First-principles data

| crystal | case | theory | remark | result |
|---|---|---|---|---|
| non-crystalline SiCN hydrogenated to 39 at.% H (cell formula Si36N22C28H54) | reaction Si-CH3 + H2S → Si-SH + CH4 of one molecule with one Si-CH3 bond, at one 1.86 Å bond picked as typical, with the attacked Si bonded to 2 N and 2 C, and the leaving C to 3 H and 1 Si at angles of 110°, 111° and 112° to the bond | r²SCAN+rVV10 | this method missed its lab check on reaction energies; the glass is a bond-switching model | free energy of reaction (each gas at 1 bar, with the by-product removed to the gas, 25 °C) -0.71 eV; free energy of reaction (each gas at 1 bar, with the by-product removed to the gas, 400 °C) -0.65 eV; free energy of reaction (each gas at 1 bar, with the by-product removed to the gas, 900 °C) -0.55 eV |
| OSG (SiCOH) with two methyl groups per three Si atoms (modeled as Si27C18O45H54) | reaction Si-CH3 + HCl → Si-Cl + CH4 of one molecule with one Si-CH3 bond, at one 1.84 Å bond picked as typical, with the attacked Si bonded to 3 O and 1 C, and the leaving C to 3 H and 1 Si at angles of 111°, 111° and 111° to the bond | r²SCAN+rVV10 | this method missed its lab check on reaction energies; the glass is a bond-switching model | free energy of reaction (each gas at 1 bar, with the by-product removed to the gas, 25 °C) -0.98 eV; free energy of reaction (each gas at 1 bar, with the by-product removed to the gas, 400 °C) -0.94 eV; free energy of reaction (each gas at 1 bar, with the by-product removed to the gas, 900 °C) -0.86 eV |
| borophosphosilicate glass (BPSG) with 3 B and 2 P atoms per 14 Si atoms (Si28B6P4O75 cell) | reaction P-O + NH3 → P-NH2 + H-O of one molecule with one P-O bond, at one 1.56 Å bond picked as typical, with the attacked P bonded to 4 O, and the leaving O to 1 P and 1 Si at an angle of 151° to the bond | r²SCAN+rVV10 | this method missed its lab check on reaction energies; the glass is a bond-switching model | free energy of reaction (each gas at 1 bar, 25 °C) 0.46 eV; free energy of reaction (each gas at 1 bar, 400 °C) 1.08 eV; free energy of reaction (each gas at 1 bar, 900 °C) 1.86 eV |